DFT results

At the r²SCAN+D3(BJ) level, C5FeO5 (space group C2/c) (+2.4% biaxial strain in the (100) plane, other dimensions held) shows an energy relative to the unstrained cell of 1.125 meV/atom and a mean in-plane stress, positive in tension of 0.446 GPa.
According to r²SCAN, CaScPd2As2 (space group P-3m1) has a formation energy of -1.09 eV per atom.
At the SevenNet-0 (machine-learned potential) level, YCuF6 (space group R-3m) shows a lowest optical phonon at the zone centre (negative if imaginary) of -87.89 cm⁻¹.
At the r²SCAN level, TaCr5 (space group Cmmm) shows a density of states within about 0.2 eV of the Fermi level of 0.570 states/eV per atom.
According to r²SCAN, ordered Si0.5Sn0.5 (space group Pm-3m) has a density of states within about 0.2 eV of the Fermi level of 0.514 states/eV per atom, a mean Fermi velocity of 14.12 10⁵ m/s and an energy relative to the P3m1 structure of 528.5 meV/atom.
At the HSE06+D3(BJ) level, C10H6Tl2F4N4 (space group C2/m) shows an electron effective mass of 1.93 electron masses.
According to Stillinger-Weber (force field), Hg5ZnS2Te4 (space group P3m1) has a bulk modulus of 50 GPa.
At the GGA-PBEsol level, TiN2 (space group Pnnm) shows a density of states within about 0.2 eV of the Fermi level of 0.211 states/eV per atom.
At the HSE03 level, NbP2 (space group C2/m) shows a calculated band gap of 0.00 eV.
According to r²SCAN, C6H6S6 (space group P2_1/c) has a hole mass (harmonic mean over directions) of 3.530 m_e.
At the PBE0 level, W2MoSe4Te2 (space group P3m1) shows a calculated smallest direct gap of 2.182 eV.
At the rigid-ion Morse (force field) level, Ba2SnGeO6 (space group P4/mmm) (+2.4% biaxial strain in the (001) plane, other dimensions held) shows an energy relative to the unstrained cell of 15.87 meV/atom and a mean in-plane stress, positive in tension of 7.602 GPa.
According to GGA-PBEsol, In2ScAl2N5 (space group I-4m2) (on the lattice of In2GaAl2N5) has a hole mass (harmonic mean over directions) of 0.842 m_e.
According to r²SCAN, Ir2Ga2Sn (space group P-3m1) has a formation energy of -0.27 eV per atom.
At the r²SCAN level, ZnAl2SnN4 (space group Pm) shows a volume of 11.9 Å³ per atom.
According to r²SCAN, Li8Sn (space group I4/mmm) has a volume of 19.6 Å³ per atom.